DFT results

Calculations on Si on Ta's site in TaB2 [P6/mmm] with r²SCAN yield a net Bader charge of silicon of 0.98 e, a Si magnetic moment of 0 Bohr magnetons, a defect relaxation volume of 1.1 Å^3, a shortest Si-B interatomic distance of 2.22 Å and a shortest Si-Ta interatomic distance of 2.80 Å. Calculations on an In atom (bonded to 6 O; 3.98 Å from the defect) at an O vacancy (charge 0; the missing O was bonded to 1 In and 2 Ga; nearest metals In at 1.4 Å, Ga at 1.8 Å, Ga at 2.3 Å, In at 3.5 Å and In at 3.5 Å) in amorphous 3:1:1 indium-gallium-zinc oxide with HSE06 on r2SCAN geometries (remark: such values missed their lab check, which had only other elements; a learned potential made the glass; it may ionize in a larger cell) yield a ¹¹⁵In nuclear quadrupole coupling constant (C_Q) of -176 MHz.